Calculated properties

Calculations on BrI₂Pd (space group Pmmn) with r2SCAN+rVV10 yield a nearest neighbours (Pd–Br) of 2.55 Å and a nearest neighbours (Pd–I) of 2.65 Å.
With r2SCAN, we obtain for Ti3Al3C5 (space group P63/mmc) a nearest neighbours (Al–C) of 1.85 Å and a nearest neighbours (Ti–C) of 2.17 Å.
Calculations on Al₂Au₈Pd (space group C2/m) with r2SCAN yield a nearest neighbours (Au–Al) of 2.66 Å and a nearest neighbours (Pd–Au) of 2.77 Å.
Calculations on BaCo2N2 (space group I4/mcm) with r2SCAN yield a nearest neighbours (Co–N) of 1.74 Å and a nearest neighbours (Ba–N) of 3.19 Å.